Computed values

| crystal | case | method | remark | result |
|---|---|---|---|---|
| gaseous Si(OMe)(OEt) | name: ethoxo(methoxo)silicon | r2SCAN-D4//ωB97X-D3(BJ) | not checked against measurements; more diffuse functions might bind the anion more; the ion is at best metastable | adiabatic electron affinity (EA_a) -0.02 eV; vertical electron detachment energy of the anion 0.31 eV |
| SiH2I2* decomposition to SiHI2* + H* over Ni/Si-terminated NiSi(111) with 2.6 atoms/nm² of predeposited silicon | 1.16 nm² of surface per periodic cell | rev-vdW-DF2 | this method missed its lab check on clean surfaces' barriers; DFT didn't follow the whole path | energy barrier for the surface reaction from the adsorbed initial state 0.34 eV; E_TS − E(separately adsorbed products) 1.07 eV; energy of the activated complex relative to the reactant in the gas phase -0.27 eV |
| adsorbed GeH4 on bare Ir(111) | coverage 0.98 per nm², reacted: split into GeH (on Ir) and 3 × H (on Ir), 3 Ge-H bonds opened | r2SCAN+rVV10 | - | shortest bond from adsorbate Ge to surface Ir 2.38 Å; shortest bond from adsorbate H to surface Ir 1.59 Å |
| amorphous In-Zn oxide (In:Zn = 1:3) | O atom (bonded to 1 In and 2 Zn; 3.60 Å from the defect) at interstitial H (charge +1; as a hydroxyl; nearest metals Zn at 2.5 Å, In at 2.6 Å, Zn at 2.6 Å, Zn at 2.6 Å and Zn at 2.6 Å) | LAK on r2SCAN geometries | such values missed their lab check; a learned potential made the glass | ¹⁷O quadrupole coupling C_Q (eQV_zz/h) 4.52 MHz |